DFT results

With PBEsol on HSE06 geometries, we obtain for Mg on Si's site in 3C-SiC (F-43m) (3C polytype, charge -1, spin 1/2, about C3v symmetry, nucleus: C with 3 Si at 1.82 to 1.83 Å and 1 Mg at 2.06 Å, 3.44 Å from the atom with the most spin, mean of 3 alike) a carbon-13 contact hyperfine coupling of 2.75 MHz, an anisotropic ¹³C HFC A_aniso (A∥ = A_iso + 2A_aniso) of 4.67 MHz and an integrated spin magnetization in the atom's Voronoi volume of 0.045 electrons.